Computed values

1. Si-doped layered hexagonal AlN with charge-compensating cation vacancies (Si on 6.25%, vacancies on 2.08% of cation sites), layers held flat, Al44Si3N48 SQS supercell, one configuration, coherent with wurtzite (0001) at 0% biaxial strain: r2SCAN (remark: not checked against measurements) total energy relative to the wurtzite-structure film 412.5 meV per formula unit
2. zinc and hafnium co-doped GaN, hexagonal BN-like polymorph with planarity enforced, 8.33% and 8.33% of cation sites respectively, Ga40Zn4Hf4N48 SQS supercell, one configuration, coherent with wurtzite (0001) at +2% biaxial strain: PBEsol (remark: not checked against measurements) total energy relative to the wurtzite-structure film 340.8 meV per formula unit
3. layered hexagonal (held flat) Al0.75Sc0.25N with Hf on 6.25% of the cation sites and compensating vacancies on 2.08% of the cation sites, clamped to the wurtzite phase's (0001) plane at 0% biaxial strain, one quasi-random Al32Sc12Hf3N48 cell: PBEsol (remark: not checked against measurements) total energy relative to the wurtzite-structure film 155.8 meV per formula unit
4. layered hexagonal (held flat) AlN with Zr on 6.25% of the cation sites and compensating vacancies on 2.08% of the cation sites, clamped to the wurtzite phase's (0001) plane at -1% biaxial strain, one quasi-random Al44Zr3N48 cell: LDA (remark: not checked against measurements) total energy relative to the wurtzite-structure film 365.8 meV per formula unit
5. layered hexagonal (held flat) AlN with Mg on 8.33% of the cation sites and Zr on 8.33% of the cation sites, clamped to the wurtzite phase's (0001) plane at +1% biaxial strain, one quasi-random Al40Mg4Zr4N48 cell: r2SCAN (remark: not checked against measurements) total energy relative to the wurtzite-structure film 262.5 meV per formula unit
6. layered hexagonal (held flat) AlN with Ca on 16.7% of the cation sites and Ti on 16.7% of the cation sites, clamped to the wurtzite phase's (0001) plane at -2% biaxial strain, one quasi-random Al32Ca8Ti8N48 cell: r2SCAN (remark: not checked against measurements) total energy relative to the wurtzite-structure film 486.1 meV per formula unit
7. magnesium and silicon co-doped AlN, hexagonal BN-like polymorph with planarity enforced, 16.7% and 16.7% of cation sites respectively, Al32Mg8Si8N48 SQS supercell, one configuration, coherent with wurtzite (0001) at +3% biaxial strain: r2SCAN (remark: not checked against measurements) total energy relative to the wurtzite-structure film 245.5 meV per formula unit
8. layered hexagonal (held flat) GaN with In on 16.7% of the cation sites, clamped to the wurtzite phase's (0001) plane at +3% biaxial strain, one quasi-random Ga40In8N48 cell: r2SCAN+rVV10 (remark: not checked against measurements) total energy relative to the wurtzite-structure film 412.2 meV per formula unit
9. zinc and hafnium co-doped AlN, hexagonal BN-like polymorph with planarity enforced, 16.7% and 16.7% of cation sites respectively, Al32Zn8Hf8N48 SQS supercell, one configuration, coherent with wurtzite (0001) at -2% biaxial strain: r2SCAN+rVV10 (remark: not checked against measurements) total energy relative to the wurtzite-structure film 455.2 meV per formula unit